First-principles data

We ran r²SCAN+U on F6 Mn1 Sr1 Zn1 [P312] and found that its electron mass (in the ab plane) is 0.53 m_e and its electron mass (along c) is 0.57 m_e.